At the r²SCAN+rVV10 level, non-crystalline Sn–Al–O (27.6 at.% Sn, 6.9 at.% Al and 65.5 at.% O) (remark: a learned potential made the glass; this method failed its lab check; its conductivities tend to be low) shows an Allen–Feldman thermal conductivity κ_AF at T = 600 K of 0.989 W m-1 K-1.